First-principles data

Q: What does HSE06 hybrid DFT give for Mg₃PtAu₂ (P4/mmm, #123)?
A: The electronic density of states near the Fermi level (within about 0.2 eV) is 0.252 states/eV per atom.

Q: What does r²SCAN+SOC give for FePt₂Ni (P4/mmm, #123)?
A: The electronic density of states near the Fermi level (within about 0.2 eV) is 0.600 states/eV per atom, the highest spin moment of any atom is 3.433 Bohr magnetons and the largest orbital moment magnitude on any atom is 0.085 Bohr magnetons.

Task: estimate the r²SCAN+SOC result for YPt₂Al (P6₃/mmc, #194).
Answer: electronic density of states near the Fermi level (within about 0.2 eV) 0.502 states/eV per atom

Task: estimate the r2SCAN meta-GGA result for TiRuRhAl (F4̄3m, #216) (under biaxial strain of -1.2% in the (110) plane).
Answer: electronic density of states near the Fermi level (within about 0.2 eV) 0.045 states/eV per atom, ΔE vs. the undeformed cell 6.119 meV atom⁻¹ and mean biaxial stress (tension positive) -5.684 GPa

Q: What does r2SCAN meta-GGA give for In₂AlAs₂Sb (P3̄m1, #164) (under biaxial strain of -0.5% in the (0001) plane)?
A: The electronic density of states near the Fermi level (within about 0.2 eV) is 0.403 states/eV per atom, the ΔE vs. the undeformed cell is 0.405 meV atom⁻¹ and the mean biaxial stress (tension positive) is -0.563 GPa.

Task: estimate the rMS-RPBEl result for ZnPd₂In (Fm3̄m, #225).
Answer: electronic density of states near the Fermi level (within about 0.2 eV) 0.367 states/eV per atom and mean Fermi velocity ⟨v_F⟩ 9.751 10⁵ m/s

Q: What does SOGGA give for Ag₇Ge (Fm3̄m, #225) ((001) plane strained biaxially by +1%, remaining dimensions unchanged)?
A: The electronic density of states near the Fermi level (within about 0.2 eV) is 0.273 states/eV per atom, the ΔE vs. the undeformed cell is 2.319 meV atom⁻¹ and the mean biaxial stress (tension positive) is 2.342 GPa.

Task: estimate the r2SCAN meta-GGA result for Hf₃Pt (Pm3̄n, #223).
Answer: electronic density of states near the Fermi level (within about 0.2 eV) 1.067 states/eV per atom

Q: What does r²SCAN+rVV10 give for AgAuS₂ (C2/m, #12)?
A: The electronic density of states near the Fermi level (within about 0.2 eV) is 0.096 states/eV per atom.

Task: estimate the HSE06 hybrid DFT result for V₂CS (P6₃/mmc, #194).
Answer: electronic density of states near the Fermi level (within about 0.2 eV) 0.151 states/eV per atom, VRH shear modulus G 84.71 GPa, isotropic Young's modulus in the Voigt–Reuss–Hill (VRH) scheme 224.6 GPa, second-order elastic constant C11 307.5 GPa, second-order elastic constant C12 222.1 GPa and second-order elastic constant C13 123.4 GPa

Task: estimate the DFT-LDA result for Nb₆Cr (C2/m, #12).
Answer: electronic density of states near the Fermi level (within about 0.2 eV) 1.261 states/eV per atom

Q: What does DFT (PBEsol) give for Ni₃Ag (Pmm2, #25)?
A: The electronic density of states near the Fermi level (within about 0.2 eV) is 1.533 states/eV per atom, the mean Fermi velocity ⟨v_F⟩ is 1.801 10⁵ m/s, the spin polarization near the Fermi level is -76.49 %, the VRH shear modulus G is 57.63 GPa, the isotropic Young's modulus in the Voigt–Reuss–Hill (VRH) scheme is 156.5 GPa and the highest spin moment of any atom is 0.606 Bohr magnetons.

Task: estimate the r²SCAN+SOC result for Sc₂Hf₃N₄ (P3̄m1, #164).
Answer: electronic density of states near the Fermi level (within about 0.2 eV) 0.276 states/eV per atom

Q: What does DFT (PBEsol) give for ZrTiFe₂Ir₂Ga₂ (P4̄m2, #115)?
A: The electronic density of states near the Fermi level (within about 0.2 eV) is 0.193 states/eV per atom.

Q: What does HSE06 hybrid DFT give for Zr₅WZn₂ (I4/mmm, #139) ((110) plane strained biaxially by -3%, remaining dimensions unchanged)?
A: The electronic density of states near the Fermi level (within about 0.2 eV) is 0.821 states/eV per atom.

Task: estimate the r2SCAN meta-GGA result for Ti₆Cd₂C (Fm3̄m, #225).
Answer: electronic density of states near the Fermi level (within about 0.2 eV) 1.046 states/eV per atom, spin polarization near the Fermi level 33.16 % and highest spin moment of any atom 0.420 Bohr magnetons

Q: What does revTPSS give for tetragonal rutile vanadium(IV) oxide (uniaxial strain ε = -2.25% along [110])?
A: The electronic density of states near the Fermi level (within about 0.2 eV) is 0.480 states/eV per atom, the spin polarization near the Fermi level is 99.88 % and the highest spin moment of any atom is 1.062 Bohr magnetons.

Q: What does DFT (PBEsol) give for Rh8AgAu (P2/m)?
A: The electronic density of states near the Fermi level (within about 0.2 eV) is 1.240 states/eV per atom, the VRH shear modulus G is 116.7 GPa, the isotropic Young's modulus in the Voigt–Reuss–Hill (VRH) scheme is 303.4 GPa, the isotropic Poisson ratio (VRH) is 0.299, the longitudinal sound speed in the polycrystalline material is 5.546 km s⁻¹ and the speed of sound (shear waves, polycrystal) is 2.967 km s⁻¹.

Q: What does r2SCAN meta-GGA give for Rh₃Li₂ (R3̄m, #166) (constrained to the Rh₃Ni₂ lattice)?
A: The electronic density of states near the Fermi level (within about 0.2 eV) is 0.721 states/eV per atom.

Task: estimate the LAK result for ordered Hf₀.₂Ti₀.₈N (Immm, #71) (+1% strain along [010], no Poisson relaxation).
Answer: electronic density of states near the Fermi level (within about 0.2 eV) 0.401 states/eV per atom

Q: What does r2SCAN meta-GGA give for BiTiF6 (R-3) (+1.5% uniaxial strain along [0001])?
A: The electronic density of states near the Fermi level (within about 0.2 eV) is 0.655 states/eV per atom, the spin polarization near the Fermi level is 100 %, the highest spin moment of any atom is 0.899 Bohr magnetons, the ΔE vs. the undeformed cell is 0.542 meV atom⁻¹ and the axial stress under uniaxial loading (tensile positive) is 0.517 GPa.

Task: estimate the HSE06 hybrid DFT result for CeZnMg (P63/mmc).
Answer: electronic density of states near the Fermi level (within about 0.2 eV) 0.439 states/eV per atom, spin polarization near the Fermi level 17.89 % and highest spin moment of any atom 1.181 Bohr magnetons

Q: What does r²SCAN+rVV10 give for Cr₂AlC (chromium aluminium carbide) (R3m, #160)?
A: The electronic density of states near the Fermi level (within about 0.2 eV) is 0.753 states/eV per atom and the mean Fermi velocity ⟨v_F⟩ is 2.766 10⁵ m/s.

Task: estimate the DFT-LDA result for Ir₃Si₄ (C2/m, #12).
Answer: electronic density of states near the Fermi level (within about 0.2 eV) 0.379 states/eV per atom